Simulation summary

According to DFT-r2SCAN, a vacancy–zinc defect pair (V_O–Zn_Al) in alpha-Al₂O₃ (q = +1) (remark: such values missed their lab check, which had only other elements) has an initial-state Al 2p BE shift vs. pristine bulk (one atom, 2.4 Å from defect center) of 0.55 eV, an initial-state Al 2p BE shift vs. pristine bulk (one atom, 2.7 Å from defect center) of 0.75 eV, an initial-state Al 2p BE shift vs. pristine bulk (one atom, 2.9 Å from defect center) of 0.71 eV and an initial-state Al 2p BE shift vs. pristine bulk (one atom, 3.2 Å from defect center) of 0.16 eV.